RPBE//rev-vdW-DF2 run on splitting of cyclo[CH₂CH₂CH₂CHCH] into cyclo[CH₂CH₂CHCHCH] and atomic hydrogen on silicon-terminated tetragonal MoSi₂(112) (all species adsorbed) finished: activation energy from the adsorbed reactant = 0.81 eV, apparent activation barrier, referenced to the gas-phase reactant = 0.40 eV